Formula; Space group; Method; Result
Tl4Nb2S11; P-1; r²SCAN+rVV10; "bandgap pressure coefficient αP -77.6 meV/GPa; calculated hydrostatic deformation potential of the gap (dE_g/dlnV) 1.74 eV; calculated volume deformation potential of the minimum direct band gap 1.50 eV; bulk modulus −V(∂P/∂V) 22.5 GPa"
AuMgZn2; Pmmn, no. 59; r²SCAN; "Fermi-level DOS projected onto Au 5d orbitals (per eV per Au atom) 0.041; Fermi-level DOS projected onto Zn 3d orbitals (per eV per Zn atom) 0.004"
AlCuLaSi2; I-4m2, no. 119; r²SCAN; "width of the photon-energy range with hyperbolic dispersion 0.00 eV; average interband ε₂ between 800 and 2500 nm 31"
NaAlNpO5; C2/c; r²SCAN; "minimum Al–O interatomic distance 1.76 angstrom; minimum Np–O interatomic distance 2.03 angstrom; minimum Na–O interatomic distance 2.31 angstrom"